DFT results

Sb₂Te₃ (antimony telluride), 2D sheet, +1% in-plane biaxial strain by PBE+D4 -> E(ε) − E(0) 1.452 meV per atom, average in-plane stress σ2D (+ tensile, − compressive) 0.768 N/m
tetragonal intermetallic Ta₂Co (I4/mcm), +2% biaxial strain in (001), no Poisson relaxation by EAM (force field) -> E(ε) − E(0) 15.82 meV per atom, mean in-plane stress σ∥ (positive = tensile) 7.811 GPa
cubic sodium molybdenum tungsten oxide Na₄MoWO₈ (F4̄3m), -1.2% [110] uniaxial strain by r²SCAN -> E(ε) − E(0) 0.556 meV per atom, uniaxial stress (tension positive) -1.069 GPa
low cristobalite (silica), ε = -1.5% along [001], all other strain components zero by non-SCC DFTB (tight binding) -> E(ε) − E(0) 0.361 meV per atom, uniaxial stress (tension positive) -0.564 GPa